| compound | space group | case | method | remark | conduction-band effective mass [m_e] |
|---|---|---|---|---|---|
| BLiO4Pb | I-4, #82 | - | PBEsol | - | 0.59 |
| ordered LiTa0.5Nb0.5O3 | Pmm2, #25 | - | PBEsol | doubtful | 0.47 |
| CuInO8W2 | C2/c, #15 | +2.4% (100) biaxial strain | PBEsol | doubtful | 1.59 |
| ordered Ba0.5Sr0.5ZrO3 | Cmcm, #63 | +0.8% (001) biaxial strain | mBJ | - | 0.71 |
| ordered PbZnS1.5Se0.5 | P3m1, #156 | - | r2SCAN | - | 0.77 |
| ordered AlP0.5As0.5 | R3m, #160 | - | mBJ | - | 0.37 |
| ordered WS0.75Se1.25 | P3m1, #156 | -1% (0001) biaxial strain | GFN1-xTB (tight binding) | - | 0.67 |
| ordered InTe0.5Se0.375S0.125 | - | 2D slab | PBEsol | - | 0.18 |